First-principles data

Lu2HfO4S (space group R-3m) by PBE → D_calc 9.35 g/cm^3, energy above the lowest-energy combination of other phases 51 meV atom⁻¹, cohesive energy (E_coh) 6.98 eV/atom
ZrCoGeO (space group P4/nmm) by r2SCAN → D_calc 7.43 g/cm^3, energy above the lowest-energy combination of other phases 204 meV atom⁻¹, cohesive energy (E_coh) 5.77 eV/atom, DOS at EF 0.38 per eV per atom
KRh2P2 (space group I4/mmm) by r2SCAN → formation energy per atom -0.85 eV/atom
SrSnN2 (space group I-42d) by r2SCAN → total magnetic moment per atom 0.00 μB per atom
K2Sr(O2)2 (space group Ibam) by r2SCAN → static relative permittivity 8.1
yellow-phase CsSnI3 by r²SCAN+rVV10 → D_calc 4.84 g/cm^3, energy above the lowest-energy combination of other phases -22 meV atom⁻¹, cohesive energy (E_coh) 2.79 eV/atom
Si2O3Br2 (space group I41) by r²SCAN+rVV10 → total magnetic moment per atom 0.00 μB per atom
YbSO4 (space group Cmcm) by r²SCAN+rVV10 → calculated VBM–CBM gap 0.71 eV
Gd8Mg4Ni7 (space group Amm2) by r2SCAN → total magnetic moment per atom 0.00 μB per atom
KMn3O6 (space group P21/m) by r2SCAN (remark: the magnetic order is undecided) → maximum atomic magnetic moment μ_max 3.22 μ_B, magnetization 0.32 T, energy of the lowest non-ferromagnetic order relative to the ferromagnetic state -5 meV per magnetic atom
LiPd2Al (space group Fm-3m) by r2SCAN → D_calc 7.66 g/cm^3, energy above the lowest-energy combination of other phases -40 meV atom⁻¹, cohesive energy (E_coh) 4.15 eV/atom, DOS at EF 0.42 per eV per atom
Ba2CuMoO6 (space group I4/mmm) by HSE06 → V/N 13.3 Å³ per atom
Ag2EuSiSe4 (space group I222) by r²SCAN+rVV10 (remark: the magnetic order is undecided) → maximum atomic magnetic moment μ_max 6.91 μ_B, magnetization 0.00 T, energy of the lowest non-ferromagnetic order relative to the ferromagnetic state -1 meV per magnetic atom
FeMoO5 (space group Cm) by r2SCAN → D_calc 2.92 g/cm^3, energy above the lowest-energy combination of other phases 168 meV atom⁻¹, cohesive energy (E_coh) 5.12 eV/atom
K2CoVF6 (space group Fm-3m) by r²SCAN+U → maximum atomic magnetic moment μ_max 2.64 μ_B, magnetization 0.51 T, energy of the lowest non-ferromagnetic order relative to the ferromagnetic state 0.0 meV per magnetic atom
HfMoI7 (space group C2/m) by r²SCAN+rVV10 → V/N 38.3 Å³ per atom